DFT results

the reaction COOH* → CO* + OH* on Ir(111) | rev-vdW-DF2 | stretched C-O bond length in the TS geometry (bond breaking): 1.67 Å | abs(ν_imag) at the TS, rigid slab: 233 cm^-1 | Q_ads^TS (Bader, net): -0.33 e | zero-point vibrational energy correction to the forward reaction barrier: -0.07 eV
the reaction CO* → C* + O* on Ru(0001) precovered with 5.9 CO per nm², 1.02 nm² cell | rev-vdW-DF2 | stretched C-O bond length in the TS geometry (bond breaking): 1.79 Å | abs(ν_imag) at the TS, rigid slab: 473 cm^-1 | Q_ads^TS (Bader, net): -1.07 e | zero-point vibrational energy correction to the forward reaction barrier: -0.08 eV
dissociation of adsorbed CH2OH into adsorbed CH2 and OH on Si-terminated C49 TiSi2(021) (lattice parameters a < c < b) | rev-vdW-DF2 (remark: the surface itself rearranges) | stretched C-O bond length in the TS geometry (bond breaking): 2.06 Å | abs(ν_imag) at the TS, rigid slab: 358 cm^-1 | Q_ads^TS (Bader, net): -1.11 e | zero-point vibrational energy correction to the forward reaction barrier: -0.11 eV
scission of surface-bound COOH into surface-bound CO and OH on Rh(211) | rev-vdW-DF2 | stretched C-O bond length in the TS geometry (bond breaking): 1.74 Å | abs(ν_imag) at the TS, rigid slab: 322 cm^-1 | Q_ads^TS (Bader, net): -0.39 e | zero-point vibrational energy correction to the forward reaction barrier: -0.08 eV
scission of surface-bound CHOH into surface-bound CH and OH on Mo(111) | rev-vdW-DF2 | stretched C-O bond length in the TS geometry (bond breaking): 1.86 Å | abs(ν_imag) at the TS, rigid slab: 387 cm^-1 | Q_ads^TS (Bader, net): -1.01 e | zero-point vibrational energy correction to the forward reaction barrier: -0.06 eV